DFT results

LDA gives intermetallic MgZrNi in P-62m, #189 (remark: doubtful: it includes the strain energy of another functional's geometry) a ΔEf of -0.20 eV per atom.
PBEsol gives Ti2Nb2C3N in R-3m, #166 an elastic constant C33 of 532.7 GPa, an elastic constant C44 of 224.8 GPa, a Hill-averaged Poisson ratio of 0.219, a longitudinal sound velocity vl (polycrystalline) of 9.286 km s⁻¹, a S-wave velocity of the polycrystalline material of 5.570 km s⁻¹ and a θD from elastic constants of 842.2 K.
r2SCAN predicts that the (010) surface of intermetallic CaAuIn2 in Cmcm, #63 (10.8 Å thick) (remark: doubtful) has a DOS within ~0.2 eV of EF of 0.346 states/eV per atom.
PBEsol predicts that intermetallic CrNi14Cu in P4/mmm, #123 has a DOS within ~0.4 eV of EF of 1.534 states/eV per atom, a spin polarisation of the electronic states near the Fermi level of -32.06 % and a largest local magnetic moment (spin contribution) of 0.841 Bohr magnetons.
rev-vdW-DF2 predicts that the (001) surface of ScBN2 in C2/m, #12 (9.8 Å thick) has an electron work function of 4.97 eV.
AM05 gives the (010) surface of SrCa3Zn in Cm (4.1 Å film) (remark: doubtful) a DOS within ~0.2 eV of EF of 0.744 states/eV per atom.
r2SCAN predicts that the V_Sr^{0} defect (site 1 of 2) in SrAs (strontium arsenide) in P-6m2, #187 (32-atom simulation cell) has an average nearest-neighbor outward relaxation at the defect site of -0.033 Å and a maximum host-atom displacement Δr_max of 0.095 Å.
revTPSS predicts that the Ru_i^{0} defect in intermetallic RuAgSn4 in Fmmm, #69 (pure-element reservoirs, 24-atom supercell) (remark: doubtful: it includes the strain energy of another functional's geometry) has a ΔEf of 0.41 eV.
r2SCAN gives the (010) surface of CuVO3 (copper vanadium oxide) in Cm, #8 (9.4 Å thick) a theoretical minimum direct energy gap of 0.226 eV.
SevenNet-l3i5 (machine-learned potential) predicts that the Cu_i^{0} defect in Pd3CuO6 (palladium copper oxide) in Cmmm, #65 (pure-element reservoirs, 30-atom supercell) has a ΔEf of 0.07 eV.
MEAM (force field) predicts that the (001) surface of intermetallic CoPd2 in I4/mmm, #139 (11.1 Å thick) has an E_surf of 1.87 J/m^2.
SG4 gives the Te_As defect in Bi4As2S3 in P-3m1, #164 (1 out of 8) (remark: doubtful: it includes the strain energy of another functional's geometry) a substitution energy of 0.12 eV.
PBEsol predicts that the (100) surface of intermetallic WPtCu in P4/nmm, #129 (5.5 Å thick) has an E_surf of 2.59 J/m^2.
r2SCAN+rVV10 predicts that V substituting for Cr in C40 CrSi2 in P6222 (1 in 9) has a substitution energy of -0.50 eV.
PBEsol gives Y4Hf2As3P3 in Cm, #8 a DOS within ~0.4 eV of EF of 0.271 states/eV per atom and an Y2HfP3–Y2HfAs3 mixing energy (P-3m1 endmembers as reference) of 7.806 meV atom⁻¹.
GAM gives intermetallic Zr6FeGaSn in P-6, #174 a theoretical VBM–CBM gap of 0.00 eV.
SevenNet-l3i5 (machine-learned potential) predicts that the V_F^{0} defect in Cs3RhF6 (cesium rhodium fluoride) in R-3, #148 (pure-element reservoirs, 30-atom supercell) has a ΔEf of 3.93 eV.
r2SCAN predicts that the (101) surface of Zr4NiCu in P4/mcc (8.0 Å film) has an E_surf of 1.81 J/m^2.
r2SCAN gives Cs2SnCl3Br in I4mm, #107 an average electron effective mass of 0.27 m₀.
BEEF-vdW gives the (001) surface of Zr2N (zirconium nitride) in I41/amd, #141 (11.9 Å thick) a DOS within ~0.2 eV of EF of 0.538 states/eV per atom.
r2SCAN+rVV10 predicts that S substituting for Sb in SbAsTe3 in C2/m (1 in 6) has a substitution energy of 1.44 eV.
HISS predicts that the Sb_Ge defect (4-fold site) in Ti2IrGe2 (titanium iridium germanide) in C2/m, #12 (1 out of 12) has a DOS within ~0.4 eV of EF of 0.364 states/eV per atom.
PET-OMat-S (machine-learned potential) gives Au2Ga2Sb in P63/mmc a lowest optical-branch frequency at the BZ center (negative for an imaginary mode) of 22.42 cm-1.
LDA gives the (100) surface of intermetallic MoPd2 in Cmcm, #63 (12.3 Å thick) (remark: doubtful: it includes the strain energy of another functional's geometry) an E_surf of 2.89 J/m^2.